r2SCAN+rVV10 predicts that a film of rhombohedral CdCl2(0001) on rhombohedral MgAl2Se4(0001) has a work of separation of 0.216 J/m², a shortest distance across of 3.81 Å and an interface dipole of -0.0472 eV.